| formula | symmetry | system | method | remark | result |
|---|---|---|---|---|---|
| Ag2GaPdSc4 | R-3m | - | LAK | doubtful: it includes the strain energy of another functional's geometry | formation energy per atom -0.42 eV/atom |
| Ag2Sr | P6/mmm | - | PBEsol | - | bulk modulus 45 GPa |
| In2Ir3Sr | P6/mmm | - | SevenNet-0 (machine-learned potential) | - | frequency of the lowest Γ-point optical mode (negative values denote imaginary frequencies) -126.2 cm-1 |
| ordered Sc2Te0.5Se2.5 | C2 | uniaxial strain ε = +1.2% along [100] | r2SCAN | - | computed band gap 1.21 eV |
| Bi2Sn3P6 | R3m | - | MACE-MPA-0 (machine-learned potential) | - | frequency of the lowest Γ-point optical mode (negative values denote imaginary frequencies) -94.02 cm-1 |
| AgBrSrTe | P4/nmm | lattice parameters set to SrAgTeCl values | HSE06 | doubtful: two programs disagree under PBEsol | effective mass of electrons 0.21 m_e |
| ordered Ba2.5Sr0.5LaSn4 | I4/mmm | - | HSE12 | - | average volume per atom 35.7 Å³ per atom |
| Sn3Se4 | C2/m | -3% biaxial strain in the (001) plane | r2SCAN | - | maximum distance from Se to its first-shell neighbors 3.034 angstrom; ε⊥ (normal to the (001) plane) 3.927 % |
| ordered Cs0.5Na2.5As | Immm | - | PBEsol | - | computed band gap 0.00 eV |
| I4MgV | P2/m | - | LDA | - | magnetization M 0.50 μB/atom |
| O3S | P21/c | biaxial ε∥ = +2%, (001) plane | r2SCAN+D3(BJ) | - | computed band gap 6.06 eV |
| Zr3AlO | Cmcm | +1% biaxial strain in the (001) plane | r2SCAN | - | average volume per atom 17.5 Å³ per atom |
| Cr2MnV5 | I4/mmm | - | HSE06 | - | formation energy per atom 0.34 eV/atom |
| Ag3Pt4Sn | I4/mmm | biaxial ε∥ = -2.4%, (110) plane | PBEsol | - | reflectance R at λ = 589 nm 59.43 %; real refractive index (589 nm) 2.644; optical extinction coefficient at a wavelength of 589 nm 3.576; real refractive index (193 nm) 1.633; optical extinction coefficient at a wavelength of 193 nm 1.661 |
| Ag2SiS3 | Cmc21 | - | PBEsol | - | computed minimum direct energy gap 1.558 eV |
| C2H10N2Se5 | P21212 | - | HSE06+D3(BJ) | - | computed band gap 1.41 eV |